Calculated properties

Ag3Al2GaSe6 (space group C2) was studied in DFT (LDA), where its energy of mixing from AgAlSe2 and AgGaSe2 in the P-4m2 structure equals 1.234 meV/atom, its shear modulus (Hill average) equals 19.68 GPa, its Young's modulus (Hill average) equals 53.77 GPa, its highest zone-centre vibration of the computed cell equals 375.3 cm⁻¹, its Poisson's ratio (Hill average) equals 0.366 and its longitudinal speed of sound in a polycrystal equals 4.152 km/s.